Calculated properties

[r²SCAN] Ta8C7 (P-3m1): modulus of rigidity (G) = 207 GPa, E = 510 GPa
[r²SCAN] PdCu8Sn3 (Cmcm): magnetic moment per atom = 0.0 μB/atom